DFT results

formula  space group  functional  density [g/cm³]
TiSnO4  Pmma, orthorhombic  r²SCAN+U  5.09